Calculated properties

Formula, Space group, Case, Functional, Mean outward NN displacement Δr around the defect [Å], Largest atomic shift in the host crystal [Å]
rhombohedral S8Sn3W, R-3m, "neutral vacant S site (next to 3 Sn), 24-site supercell", DFT (PBE), 0.043, 0.166